Computed values

the study of a defect (r2SCAN+rVV10, against HSE06's band edges) run on Sn3O2Br2 (Cmcm), hydrogen at an interstitial site finished: defect's formation energy in mid-gap, under the growth that favours it = 1.45 eV
DFT (r2SCAN) run on HfOsIrAl (F-43m) finished: volume = 15 Å³/atom
r2SCAN+rVV10 run on AuSn3Se2 (I4/mmm) finished: shear modulus = 26 GPa, Young's modulus = 68 GPa
DFT (r2SCAN) run on Na4CuCl5 (C2/m) finished: formation energy = -1.8 eV/atom
r2SCAN+rVV10 run on Cd3I5 (C2/m) finished: volume = 37 Å³/atom
r2SCAN+rVV10 run on (100) TlNdP2S7 surface (P2_1/c) (remark: 4f levels left out) finished: ionization potential = 6.1 eV
DFT (r2SCAN) run on Ca5Si2O8(CO3) (P2_1/c) finished: formation energy = -3.1 eV/atom [lab value: formation enthalpy -1410.1 kcal/mol, or -3.2183 eV/atom (spurrite)]
r2SCAN+U+rVV10 run on Cu3B2O6 (P-1) finished: magnetic moment = 0.0 μB/atom